Calculated properties

We ran WC on Mn3Co2Te6 (R-3) and found that its density of states within about 0.4 eV of the Fermi level is 0.784 states/eV per atom, its spin polarisation near the Fermi level is -10.75 % and its largest spin moment on one atom is 3.200 μB.
When Cr4BC (Fdd2, orthorhombic) is calculated with MVS, the density of states within about 0.4 eV of the Fermi level is 0.767 states/eV per atom.
When HgZnSSe (P2221) is calculated with r²SCAN, the formation energy is -0.56 eV/atom.
We ran optB88-vdW on a neutral selenium vacancy (site 4 of 6) in PdZrMoSe6 (Cm, monoclinic) (relative to the pure elements, supercell of 27 atoms) (remark: doubtful: it includes the strain energy of another functional's geometry) and found that its formation energy is 1.25 eV.
We ran r²SCAN+SOC on the (1 0 0) face of Hf2TaMoSi2 (Pmn21, orthorhombic) (d_slab = 5.3 Å) and found that its density of states within about 0.2 eV of the Fermi level is 0.795 states/eV per atom.
When a neutral tin vacancy (site 1 of 2) in Pb3Sn2HgTe6 (Pm, monoclinic) (relative to the pure elements, supercell of 24 atoms) is calculated with PET-MAD-S 1.6 (machine-learned potential), the formation energy is 0.83 eV.
When La4Rh4InGa (C2/m, monoclinic) is calculated with PBEsol, the volume is 21.9 Å³/atom.
When a neutral gallium vacancy in Ga2BAs3 (I-4m2, tetragonal) (54-atom supercell) is calculated with r²SCAN, the mean outward shift of the defect site's first shell of neighbours is -0.219 Å and the largest shift of a host atom is 0.309 Å.
We ran PET-MAD-S 1.6 (machine-learned potential) on LuTlPo2 (R-3m, rhombohedral) and found that its elastic constant C44 is 19.41 GPa, its Poisson's ratio (Hill average) is 0.243, its longitudinal speed of sound in a polycrystal is 2.364 km/s, its transverse speed of sound in a polycrystal is 1.377 km/s and its elastic Debye temperature is 137.0 K.
When the (10-11) face of Co2Ag (P-3m1, trigonal) (d_slab = 6.7 Å) is calculated with PBEsol, the work function is 4.92 eV.
We ran HSE06 on the (100) surface of Ga2AsSb (P21) (11.4 Å film) and found that its density of states within about 0.2 eV of the Fermi level is 0.170 states/eV per atom.
When a neutral interstitial hydrogen atom in RhNi4CuAl6 (Amm2, orthorhombic) (relative to the pure elements, supercell of 24 atoms) is calculated with HSE06 (remark: doubtful: it includes the strain energy of another functional's geometry), the formation energy is 0.81 eV.